Computed values

At the r2SCAN level, Hf2ZrB2C2 in R-3m shows a modulus of rigidity (G) of 203 GPa and a Young's modulus E of 476 GPa.
At the r2SCAN+U level, trirutile WCr2O6 (100) shows a surface energy of 1.6 J m-2.
According to r2SCAN+U, orthorhombic WV2O8 in Pmmn has a crystal density of 4.82 g cm⁻³ and an energy relative to the most stable decomposition products of 25 meV atom⁻¹.
At the r2SCAN, with independent particles level, cubic RhReTa2 in Fm-3m (gap: HSE06) shows a layer thickness d (OD = 3, λ = 193 nm) of 35 nm, a 193 nm refractive index (RI) of the film of 2.03 and a k_film(193 nm) of 3.00.
According to r2SCAN+rVV10, trigonal Sn4InSb7 in P3m1 has a modulus of rigidity (G) of 26 GPa and a Young's modulus E of 66 GPa.
At the r2SCAN level, the (210) surface of B2 IrAl in Pm-3m shows a workfunction of 4.6 eV.
Experimentally, ZnFe2O4 (Fd-3m) has a thermal conductivity of 0.0406 W/(cm K), or 4.06 W/(m K) (ceramic, 293 K, sintered at 1300 C) and a thermal conductivity of 6.28 W/(m K) (normal spinel, 298 K, approximate value). According to Boltzmann equation in PET-OMat, on a structure that the potential relaxed and DFT didn't, ZnFe2O4 in Fd-3m (temperature: 300) has an off-diagonal fraction κOD/κL at 300 K (phonon Boltzmann transport, MLFF) of 3.64 %, a proportion of heat-carrying phonon scattering due to 4-phonon interactions at 300 K (Peierls-Boltzmann equation, machine-learning force field) of 4.2 %, a thermal-conductivity-weighted median phonon mean free path at 300 K from the BTE with a machine-learning interatomic potential of 94.6 nm, a lattice thermal conductivity along the a axis at 300 K from the Boltzmann transport equation with a machine learning interatomic potential of 18.10 W m-1 K-1, a MLIP-based phonon thermal conductivity in the b direction at 300 K from Boltzmann transport theory of 18.10 W m-1 K-1 and a κph ∥ c (300 K, BTE, ML potential) of 18.10 W m-1 K-1.
According to r2SCAN, orthorhombic WTiB4 in Immm has a ΔHf of -0.7 eV per atom.
Measurements on LiNbO3 (R3c) find a formation enthalpy of -1338 kJ/mol. According to HSE06, LiNbO3 in Pnma has a ΔHf of -2.6 eV per atom.
According to r2SCAN, monoclinic NbTa2Ti4Al3O20 in Cm has a theoretical energy band gap of 2.4 eV.
At the r2SCAN level, tetragonal Pd2Lu3La in P4/mmm shows a highest Γ-point phonon frequency without LO–TO splitting of 133 cm^-1, a wavenumber of the softest optical phonon of 44 cm^-1 and an in-phase vibration frequency of La and its periodic replicas of 63 cm^-1.
At the r2SCAN+rVV10 level, (NO)(AsF6) in I213 shows a ΔHf of -1.8 eV per atom.
According to r2SCAN, tetragonal Zr4ScN4 in I4/m has a relative spread of the superconducting gap over the Fermi surface (r2SCAN, with any SOC correction) of 87 %, a clean-limit London penetration depth (r2SCAN, with any spin-orbit correction) of 62 nm, a superconducting coherence length in the clean limit of 34 nm, a product λ⟨ω²⟩ of EPC constant and mean square phonon frequency in r2SCAN, with any SOC correction of 1258 meV² and a logarithmic moment ω_log of the Eliashberg spectral function at the r2SCAN level, after any spin-orbit correction of 34.1 meV.
At the r2SCAN level, monoclinic BAsO3 in Cc shows an energy relative to the most stable decomposition products of 27 meV atom⁻¹.
At the r2SCAN+U level, monoclinic Pd3CuO4 in P2/m shows a total magnetic moment per atom of 0.0 μB per atom.
According to AMSET without the carriers' screening of phonons (r2SCAN's bands fitted to HSE06's, with spin-orbit coupling), MgHgZn2Se4 in I-42m has an AMSET-calculated hole mobility μh at 600 K of 9 cm²/Vs, a maximum p-type power factor at 600 K from AMSET of 8.7 μW/(cm K²), a p-type Seebeck coefficient S (10¹⁹ cm⁻³, 600 K, AMSET) of 420 uV/K, a maximum p-type thermoelectric figure of merit at 600 K (assumed κL) of 0.36, an AMSET hole mobility along the second-best axis at 600 K of 9 cm²/Vs and a polar optical phonon scattering rate of holes in the pure crystal at 600 K of 215.5 per ps.
At the r2SCAN level, MoPd3Pt3 in P63/m shows a modulus of rigidity (G) of 78 GPa and a Young's modulus E of 212 GPa.
At the r2SCAN+rVV10 level, monoclinic AlCsTe2 in C2/c shows a total magnetic moment per atom of 0.0 μB per atom.
According to r2SCAN, orthorhombic Sn3HfO8 in Pmmm (temperature: 300, grain: 20) has a lattice contribution to the c-axis thermal conductivity at 300 K from Boltzmann transport theory at the r2SCAN level of 44.36 W m-1 K-1.
According to r2SCAN+rVV10, orthorhombic SnPtTe in Pca21 (temperature: 300) has a LTC in the direction of easiest heat flow at 300 K from the phonon Boltzmann equation at the r2SCAN level of 11.07 W m-1 K-1, an isotopically pure average lattice thermal conductivity at 300 K (r2SCAN, BTE) of 10.42 W m-1 K-1, a Γ_4ph/Γ_total of heat-carrying phonons at 300 K (r2SCAN, BTE) of 3.5 %, a cutoff MFP giving half of the total lattice thermal conductivity at 300 K by the BTE with the r2SCAN meta-GGA of 97.9 nm, a r2SCAN phonon thermal conductivity in the a direction at 300 K from Boltzmann transport theory of 10.21 W m-1 K-1 and a lattice thermal cond. κ_latt ∥ b (T = 300 K, r2SCAN, Boltzmann eq.) of 9.28 W m-1 K-1.
At the r2SCAN+rVV10 level, monoclinic ordered AgGaTe1.5Se0.5 in C2 shows a bulk elastic modulus of 51 GPa.
According to Boltzmann equation in r2SCAN, PtIrTeSe3 in Pnma (temperature: 300) has a BTE-calculated mean phonon thermal conductivity κph at 300 K using the r²SCAN functional of 16.69 W m-1 K-1, a mean relative phonon linewidth at 300 K (r2SCAN) of 0.3 % and a relative coherence contribution to the lattice thermal conductivity at 300 K (BTE, r2SCAN) of 0.92 %.
According to r2SCAN+U, Na6Cu3Ti2SnO12 in C2/m (remark: the magnetic order is undecided) has a total magnetic moment per atom of 0.1 μB per atom.
According to r2SCAN+U, MgNiTiO(PO4)2 in Pnma has a bulk elastic modulus of 53 GPa.